compound & space group & case & theory & surface energy [J m-2] \\
\hline
Cu₂In₂Se₃S & C2, monoclinic & (110) facet & r²SCAN & 0.4 \\